{"compound": "bare Ir(111)", "system": "ordered monolayer of the carboxylic acid C7HF5O2 (R-COOH → RCOO* + ½ H2, R = pentafluorophenyl), 3.93 molecules per nm², 2 per cell", "method": "rev-vdW-DF2", "remark": "not checked against measurements", "work function of the uncoated surface [eV]": 5.79}
{"compound": "SiO2 on polar-face Al0.25Ga0.75N", "system": "O atom (bonded to 1 Si at 1.64 Å and 2 Ga at 1.95 to 2.10 Å; 2.1 Å from the defect's centre; 0.6 Å into the amorphous SiO2 from the interface at the metal face (0001) of Al0.25Ga0.75N) at a Ga dangling bond (backed by three N) (charge +1; 0.7 Å into the Al0.25Ga0.75N from the interface at the metal face (0001) of Al0.25Ga0.75N) in a stack", "method": "PBEsol ΔSCF on HSE06 geometries", "remark": "atoms' shifts narrowly missed their lab check; one small model of the interface", "core-level O 1s binding-energy shift (relative to the same atom without the defect) [eV]": 1.38, "initial-state part of the O 1s shift (relative to the same atom without the defect) [eV]": 1.77, "final-state (screening) part of the O 1s shift (relative to the same atom without the defect) [eV]": -0.39}
{"compound": "α-cristobalite SiO2(101) with 4.9 single silanols per nm²", "system": "etch step (*O)2(*S)SiF + H(g) → (*O)2SiHF + *S• (H• breaking the Si-S back bond, from the Si side; S in place of one of the site's O neighbours), 1.63 nm² cell", "method": "HSE06-D3(BJ)//r2SCAN+rVV10 with a ωB97M-V cluster correction", "remark": "r2SCAN+rVV10 missed its lab check on barriers; a lower path may exist; semilocal DFT tends to lower or remove radicals' barriers", "activation barrier (from the adsorbed state) [eV]": 0.49, "transition-state energy (relative to the separated reactants) [eV]": 0.51, "reverse barrier [eV]": 0.17, "overall barrier (largest rise from any state to a later one) [eV]": 0.51}
{"compound": "one Ca atom on a free-standing trigonal-prismatic (1H) MoTe2 monolayer missing one Te atom from its upper face", "system": "where it lands from above, in a periodic sheet of 62 atoms", "method": "HSE06+rVV10 on r2SCAN+rVV10 geometries", "highest filled level relative to the vacuum (on the atom's side) [eV]": -4.91, "lowest empty level relative to the vacuum (on the atom's side) [eV]": -3.51}
{"compound": "a-InGaZnO (In:Ga:Zn = 5:1:6)", "system": "Zn atom (bonded to 4 O at 1.96 to 2.06 Å), defect-free, quenched sample 6", "method": "r2SCAN with semicore states", "remark": "such values missed their lab check; a learned potential made the glass", "quadrupole coupling C_Q of ⁶⁷Zn [MHz]": 21.8}
{"compound": "amorphous InGaZnO4 with 6.9 OH per nm²", "system": "N atom (in C8H18N2W; bonded to C and W) of the adsorbed product of the step O-H* + O-W(NtBu)2(NMe2)* → (O)2W(NtBu)2* + HNMe2 (earlier: W(NtBu)2(NMe2)2 binds at O-H and loses NMe2 as HNMe2), coverage 0.86 per nm²", "method": "PBEsol ΔSCF on r2SCAN+rVV10 geometries", "remark": "its lab check passed, but had no case like this; one small patch, and a learned potential made the glass; the surface is metastable, as it has a lower form; the product may have lower forms", "core-level N 1s binding energy (from the vacuum level of the adsorbate-free surface, calibrated to one measured line) [eV]": 402.11}
{"compound": "Al8SbAs7", "space_group": "F-43m", "system": "Rh on Al's site, an ordered alloy, on the 16e site with 3 As + 1 Sb neighbours at a mean 2.49 Å", "method": "r2SCAN with HSE06 band edges", "lowest stable charge [e]": -1}
{"compound": "4H-SiC", "space_group": "P63mc", "system": "Pt on Si's site, 4H polytype, charge -2, spin 1, on the hexagonal site of Si, about C3v symmetry, nucleus: Si with 4 C at 1.80 to 1.90 Å, 3.1 Å from the atom with the most spin, mean of 3 alike", "method": "DFT-HSE06", "remark": "the ground state is unsure; the isotropic part lacks core polarization", "isotropic ²⁹Si hyperfine coupling a [MHz]": -11.5, "axial ²⁹Si hyperfine coupling b (A∥ = a + 2b) [MHz]": -0.66}
{"compound": "a-InGaZnO (In:Ga:Zn = 3:2:1)", "system": "In atom (bonded to 6 O; 3.80 Å from the defect) at interstitial H (charge +1; as a hydroxyl; nearest metals Zn at 2.3 Å, Ga at 2.4 Å, In at 2.6 Å, Ga at 3.0 Å and In at 3.0 Å)", "method": "HSE06 on r2SCAN geometries", "remark": "such values missed their lab check, which had only other elements; a learned potential made the glass", "quadrupole coupling C_Q of ¹¹⁵In [MHz]": 373}
{"compound": "A-lanthanum(III) oxide", "system": "defect pair of Zr at the La position and an O vacancy (ZrLa–VO), charge 0, spin 1/2, on the O site with 4 La at a mean 2.39 Å, about Cs symmetry, nucleus: La with 7 O at 2.37 to 2.88 Å, 3.62 Å from the atom with the most spin, mean of 2 alike", "method": "r2SCAN on HSE06 geometries", "remark": "hardly checked against measurements for such a metal; this charge is never the stable one; the orbital term is left out, and may be large; the isotropic part lacks core polarization", "isotropic ¹³⁹La hyperfine coupling a [MHz]": -14.3, "axial ¹³⁹La hyperfine coupling b (A∥ = a + 2b) [MHz]": 2.46}
{"compound": "gallium(III) phosphide", "space_group": "F-43m, No. 216", "system": "O_P substitutional defect in the P core of a pure-edge Lomer dislocation, Burgers vector 1/2⟨110⟩, line along ⟨110⟩, glide plane (001), core structure: 5/7 ring, one defect per 15.4 Å of line", "method": "DFT-r2SCAN", "remark": "this method missed its lab check in Si; includes the potential of a charged line, which depends on the cell; the crystal between the cell's cores is strongly sheared", "binding energy to the dislocation (positive if they attract, Fermi level at mid-gap, charge -1 at the core and +1 in the bulk) [eV]": 1.78, "binding energy to the dislocation (positive if they attract, charge +1) [eV]": 1.44, "binding energy to the dislocation (positive if they attract, charge -1) [eV]": 2.18}
{"compound": "TiF4 adsorbed on Si-terminated C54-TiSi2(111) precovered with 10.3 Cl per nm²", "system": "1.36 nm² cell", "method": "rev-vdW-DF2", "remark": "this method missed its lab check on clean surfaces; the surface itself rearranges; the layer rearranges into a lower form than its reference; may include a further rebuilding of the surface", "adsorption energy (negative if bound) [eV]": -0.31, "change in adsorption energy from the clean surface (positive if weaker) [eV]": -0.09}
{"compound": "Mo((CH3)3CN)2(N(CH3)2)2 adsorbed on Si-terminated tetragonal MoSi2(112) precovered with 3.6 I per nm²", "system": "1.65 nm² cell", "method": "r2SCAN+rVV10//rev-vdW-DF2", "remark": "the same calculation in rev-vdW-DF2 missed its lab check on clean surfaces; it binds differently on the clean surface", "change in adsorption energy from the clean surface (positive if weaker) [eV]": 0.36}
{"compound": "HCOO on the Ru(0001) surface at a cod precoverage of 1.3 molecules nm⁻²", "system": "1.59 nm² cell, cod: 1,5-cyclooctadiene", "method": "rev-vdW-DF2", "remark": "this method missed its lab check on clean surfaces; the clean surface's cell may differ in width", "change in adsorption energy from the clean surface (positive if weaker) [eV]": -0.02}
{"compound": "Ge monovacancy near the interface between SiO2 and Ge(001)", "system": "4.9 Å into the Ge from interface 1, at a site bonded to 4 Ge", "method": "DFT-HSE06", "remark": "one site in one model; one charge is only metastable; not converged with the cell's size; this method missed its lab check", "transition level above valence band of amorphous SiO2 (-2/-3) [eV]": 4.09, "transition level below conduction band of amorphous SiO2 (-2/-3) [eV]": 3.38}
{"compound": "loss of one N atom from adsorbed N2O to the Mo(110) surface, leaving NO* and N*, at a CO precoverage of 10.7 per nm²", "system": "1.12 nm² cell", "method": "rev-vdW-DF2", "remark": "this method missed its lab check on clean surfaces' barriers; the barrier may be too high, as the path starts above the reactants' lowest state; any barrier to entering the layer is left out", "energy of the transition state relative to the gas-phase reactant [eV]": -0.73}